Computed values

Calculations on the band of the torsion of OH bonded to Si (mixed with the bend of OH bonded to Hf; the lower in wavenumber of 2 such; one mode per cell) at the reacting site before the step O-Hf(C5H5)(OH)2* + H2O → O-Hf(OH)3* + CpH (earlier: HfCp(NMe2)3 binds at O-H and loses NMe2 as HNMe2, then H2O replaces the grafted group's NMe2 with OH, releasing HNMe2 (twice)) on Q³ α-cristobalite SiO2(101) surface (4.9 SiOH nm⁻²) (1.6 nm² per periodic cell) with r2SCAN+rVV10 (remark: not checked against measurements; less sure, as it couples to atoms that were held) yield a per-cell infrared absorption intensity for light polarized normal to the surface of 15 km/mol.
With r2SCAN+rVV10, we obtain for the band of the rock of NH2 bonded to Si (2 modes per cell) at the reacting site after the step N-H* + Mo(NtBu)2(NMe2)2 → N-Mo(NtBu)2(NMe2)* + HNMe2 on β-Si3N4(0001) with surface densities of 6.0 nm⁻² for NH2 and 6.0 nm⁻² for NH (1.5 nm² per periodic cell) (remark: not checked against measurements; the product may have lower forms) a per-cell infrared absorption intensity for light polarized normal to the surface of 0.3 km/mol.
With DFT (PBEsol), we obtain for the band of the Si-Si stretch of Si bonded to three C and Si (mixed with the motion of the slab's own bonds; one mode per cell) at the reacting site after the step SiMe3(NMe2) → SiMe3* + NMe2* on clean silicon (100) surface with p(2×2) dimer buckling (1.2 nm² per periodic cell) (remark: not checked against measurements; the product may have lower forms; rough, from few k-points) an integrated IR absorption intensity per cell, summed over both in-plane polarisations of 29 km/mol.
With r2SCAN+rVV10, we obtain for the band of the C-C stretch of CH bonded to two C and Ru (the 3rd highest in wavenumber of 5 such; one mode per cell) at the reacting site after the step RuCp2 → Ru(C5H5)* + C5H5* on clean Ru(0001) surface (1.0 nm² per periodic cell) (remark: not checked against measurements; the product may have lower forms) a per-cell infrared absorption intensity for light polarized normal to the surface of 3.5 km/mol.